{"compound": "Ti2ZrO6", "space_group": "P4_2/mnm, no. 136", "expt.": "Ti2ZrO6 (srilankite, Pbcn): density = 4.77 g/cm³", "method": "r2SCAN meta-GGA", "crystal density [g/cm3]": 4.67, "decomposition energy (negative if stable) [meV atom⁻¹]": 51, "energy of cohesion [eV/atom]": 6.98}
{"compound": "OsLuTm(210) surface", "space_group": "Pnma, no. 62", "method": "r2SCAN meta-GGA", "surface formation energy [J/m²]": 1.34}
{"compound": "Zr2HfUN4", "space_group": "R3m, no. 160", "method": "r2SCAN meta-GGA", "remark": "the magnetic order is undecided", "maximum local magnetic moment [μB]": 1.58, "spontaneous magnetization [T]": 0.24, "spin polarization ratio at the Fermi energy (absolute value) [%]": 16, "energy change from FM to the most stable non-FM ordering [meV per magnetic atom]": 1}
{"compound": "eta-Sn4Au", "space_group": "Ccce, no. 68", "expt.": "Sn4Au (η, PtSn4 type, Aea2): density = 9.2 g/cm³", "method": "r2SCAN+rVV10", "crystal density [g/cm3]": 8.91, "decomposition energy (negative if stable) [meV atom⁻¹]": 55, "energy of cohesion [eV/atom]": 3.55, "electronic density of states at the Fermi level N(EF) [per eV per atom]": 0.41}
{"compound": "Bi9LiSi6O26(01-12) surface", "space_group": "P3, no. 143", "method": "r2SCAN meta-GGA", "remark": "may be polar", "surface formation energy [J/m²]": 0.83}
{"compound": "manganese gallium nitride (Mn3GaN)", "space_group": "Pm-3m, no. 221", "method": "r2SCAN meta-GGA", "magnetization allowing for noncollinear spins [T]": 0.00, "EFM − E_min (minimum over collinear and non-collinear orders) [meV per magnetic atom]": 182}
{"compound": "CuTlSe2", "space_group": "I-42d, no. 122", "expt.": "formation enthalpy = -97.91 kJ/mol (298 K, EMF)", "method": "r2SCAN+rVV10", "ΔEf [eV/atom]": -0.28}
{"compound": "Ge2BP", "space_group": "I-42d", "method": "r2SCAN meta-GGA", "calculated band gap Eg [eV]": 0.63}
{"compound": "SrMoP2O8", "space_group": "C2/m, no. 12", "method": "r2SCAN+U", "modulus of rigidity (G) [GPa]": 42, "E [GPa]": 106}
{"compound": "barite-type barium tetrafluoroberyllate", "method": "HSE06 hybrid DFT", "calculated band gap Eg [eV]": 10.05}
{"compound": "BaHfB2O6", "space_group": "R-3c, no. 167", "method": "DFT (PBEsol)", "ΔEf [eV/atom]": -3.02}
{"compound": "C5H4O3N2S2", "space_group": "P-1, no. 2", "method": "HSE06 hybrid DFT", "calculated smallest direct band-gap energy Eg,dir [eV]": 3.27}
{"compound": "BeHf4N2(131) surface", "space_group": "Cmcm, no. 63", "method": "r2SCAN meta-GGA", "surface formation energy [J/m²]": 2.31}
{"compound": "ordered ZnSnSb0.5P1.5", "space_group": "C2, no. 5", "system": "Ga_i defect", "method": "r2SCAN+rVV10, against HSE06's band edges", "donor energy level below the bottom of the conduction band [eV]": 0.09, "defect acceptor level above the valence band edge [eV]": 0.97, "distance of the deepest charge transition level from the closer band edge [eV]": 0.09}
{"compound": "Al8Ga7NiSb16", "space_group": "P1, no. 1", "method": "DFT (PBEsol)", "net magnetization [μB/atom]": 0.00}
{"compound": "GaBe2CuTe4(110) surface", "space_group": "I-4, no. 82", "method": "r2SCAN meta-GGA", "surface formation energy [J/m²]": 0.48}
{"compound": "AgSbS", "space_group": "Pnma", "method": "r2SCAN meta-GGA", "r2SCAN electronic dielectric constant": 11.06}
{"compound": "Ta24Y7ErN48", "space_group": "Cm, no. 8", "method": "r2SCANh", "cell volume per atom [A^3/atom]": 11.3}
{"compound": "ZnRh2Sr2", "space_group": "Immm, no. 71", "method": "r2SCAN meta-GGA", "ΔEf [eV/atom]": -0.37}
{"compound": "cubic perovskite calcium zirconate", "method": "r2SCAN meta-GGA", "net magnetization [μB/atom]": 0.00}
{"compound": "NaSrSnNbO6", "space_group": "F-43m", "method": "r2SCAN+rVV10", "modulus of rigidity (G) [GPa]": 103, "E [GPa]": 261}
{"compound": "Al3CuDy", "space_group": "I4mm, no. 107", "method": "r2SCAN meta-GGA", "ΔEf [eV/atom]": -0.49}
{"compound": "GeNbTe6", "space_group": "C2/m, no. 12", "method": "r2SCAN+rVV10", "ΔEf [eV/atom]": -0.23}
{"compound": "WCoSmNaO6", "space_group": "P2_1, no. 4", "method": "r2SCAN+U", "remark": "4f moments left out", "maximum local magnetic moment [μB]": 2.61, "spontaneous magnetization [T]": 0.00, "energy change from FM to the most stable non-FM ordering [meV per magnetic atom]": -3}
{"compound": "ordered Mg0.8Cd0.2Te", "space_group": "P3m1, no. 156", "method": "r2SCAN meta-GGA", "minimum site-exchange energy of two unlike atoms [eV]": 0.00}
{"compound": "Ga2Ru", "space_group": "Fddd, no. 70", "method": "derived from HSE06, and from the study of doping limits (r2SCAN, against HSE06's band edges)", "energy difference between the n-type and p-type doping limits [eV]": 1.54}
{"compound": "ErTl2Cl5(211) surface", "space_group": "Pnma, no. 62", "method": "r2SCAN+rVV10", "surface formation energy [J/m²]": 0.32}
{"compound": "cubic strontium chloride", "expt.": "density = 3.052 g/cm³ (fluorite, 300 K, X-ray density), cohesive energy = 295.2 kcal/mol, or 4.267 eV per atom", "method": "r2SCAN+rVV10", "crystal density [g/cm3]": 3.14, "energy of cohesion [eV/atom]": 4.45}
{"compound": "InGd3O6", "space_group": "Ia-3, no. 206", "system": "ion: H, by: interstitial, directions: 3", "method": "a search for hops corrected in HSE06 (with a learned potential, which alone relaxed some or all structures)", "Em (H_i, 3D, HSE06) [eV]": 0.751}
{"compound": "Mg3SeS2", "space_group": "P-3m1, no. 164", "method": "r2SCAN+rVV10", "remark": "no self-trapped carrier was found", "EST (hole) [eV]": 0.00}
{"compound": "Pb3La4", "space_group": "I-43d, no. 220", "method": "r2SCAN+rVV10", "bulk modulus K [GPa]": 49}
{"compound": "NbScGe", "space_group": "P4/nmm, no. 129", "system": "V_Nb^0 defect", "method": "r2SCAN meta-GGA", "M_tot(with vacancy) − M_tot(pristine) [μB]": -2.53}